First-principles data

B2NP [P3m1, #156], (11-20) facet, 8.6 Å thick film
functional: PBE
ionisation energy: 4.68 eV

wurtzite silicon carbide, (10-10) facet, film thickness: 13.4 Å, termination: H
functional: LDA
ionisation energy: 4.89 eV

Ge2SeTe [Cm, #8], (010) facet, 10.1 Å thick film
functional: r2SCAN
ionisation energy: 5.04 eV

Ge3Sn [C2/m, #12], (001) facet, film thickness: 7.2 Å, termination: H
functional: r2SCAN
ionisation energy: 5.04 eV

SnGeN2 [Ima2], (010) surface, 7.7 Å film
functional: PBE
ionisation energy: 4.67 eV

Pb3SSeTe [P3m1, #156], (11-20) facet, 8.6 Å thick film
functional: PBE
ionisation energy: 4.62 eV

MgTe [F-43m], (110) surface, 20.7 Å film
functional: PBE+D3
ionisation energy: 5.06 eV

CaCuP [P63/mmc, #194], (11-20) facet, 4.0 Å thick film
functional: optB88-vdW
ionisation energy: 3.75 eV

MgGeN2 (magnesium germanium nitride) [R-3m, #166], (11-20) facet, 5.9 Å thick film
functional: PBEsol
ionisation energy: 4.55 eV

rutile GeO2 [P42/mnm], (100) surface, 13.3 Å film
functional: PBE+D3(BJ)
ionisation energy: 8.30 eV

monoclinic GaAlO3 [C2/m], (001) surface, 5.6 Å film
functional: HSE06@PBE
ionisation energy: 8.01 eV

chalcopyrite copper gallium telluride, (110) facet, 6.4 Å thick film
functional: PBEsol
ionisation energy: 4.94 eV

GeSn [F-43m, #216], (110) facet, film thickness: 6.6 Å, termination: H
functional: PBE
ionisation energy: 4.67 eV

RbBr (rubidium bromide) [Pm-3m, #221], (110) facet, 16.8 Å thick film
functional: HSE06@PBE
ionisation energy: 6.05 eV

Pb5SeTe4 [C2/m], (100) surface, 19.8 Å film
functional: PBE
ionisation energy: 4.81 eV

Al3AsSb2 [Imm2, #44], (010) facet, 19.0 Å thick film
functional: PBE0@PBE
ionisation energy: 5.58 eV